Task: estimate the TPSS result for HfGeN2 (P4/nmm, #129).
Answer: mean density of states in a window of roughly ±0.2 eV centred on E_F 0.177 states/eV per atom